Calculated properties

compound	system	functional	remark	O 1s core-level shift (CLS) averaged over the 4 sites with 1 In, 1 Ga and 2 Zn as bonded neighbours, referenced to the mean O binding energy in the defect-free film [eV]
amorphous InGaZnO4 of low density (5.53 g/cm³)	O atom (of those within 4 Å) whose 1s level changes most at an O vacancy (charge +2)	LAK ΔSCF on r²SCAN geometries	not checked against measurements; a learned potential made the glass; without the cell's charged background, about 0.2 eV higher per unit of positive charge; some sites include a lasting rearrangement of the glass	0.45